DFT-r2SCAN gives a neutral missing Ti atom (v_Ti) in TiAu4Zn3 intermetallic (space group P4/mmm) (32 atoms per supercell) a density of electronic states g(E) within roughly 0.4 eV on either side of the Fermi level of 0.466 states/eV per atom. PET-OMat-S (machine-learned potential) gives a neutral Pt vacancy (site 1 of 5) in CoPt5 (space group Amm2) (36-atom cell, Co-rich) a ΔE_f of 0.90 eV.